Calculated properties

Q: What does r2SCAN with HSE06 band edges give for Mo on Zr's site in PbZrO3 (Pbam) (remark: a charge may not be stable; a further charge may be stable)?
A: The lowest stable charge state q is -4 e.

Task: estimate the DD-RSH-CAM result for an iridium-on-gallium substitution (Ir_Ga) in GaAlSb2 (No. 115) (an ordered alloy).
Answer: lowest stable charge state q -1 e

Q: What does DD-RSH-CAM give for an iridium-on-hafnium substitution (Ir_Hf) in monoclinic hafnium oxide (remark: a further charge may be stable)?
A: The lowest stable charge state q is -5 e.

Task: estimate the DD-RSH-CAM result for oxygen in an interstitial position (O_i) in Al8SbAs7 (No. 216) (an ordered alloy) (remark: a lower state may be missing; a further charge may be stable; this method missed its lab check).
Answer: lowest stable charge state q -2 e

Q: What does DD-RSH-CAM give for a phosphorus-on-selenium substitution (P_Se) in Zn4SeS3 (No. 215) (an ordered alloy) (remark: a further charge may be stable; this method missed its lab check)?
A: The lowest stable charge state q is -1 e.

Q: What does HSE06 give for Pt on Mg's site in MgZn7Se8 (F-43m) (an ordered alloy) (remark: a charge may not be stable)?
A: The lowest stable charge state q is -2 e.

Q: What does DD-RSH-CAM give for an erbium-on-zinc substitution (Er_Zn) in zinc blende ZnS (No. 216) (remark: a charge may not be stable; a further charge may be stable; this method missed its lab check)?
A: The lowest stable charge state q is -1 e.

Task: estimate the DD-RSH-CAM result for Re on Al's site in Ga3AlP4 (P-43m) (an ordered alloy).
Answer: lowest stable charge state q -1 e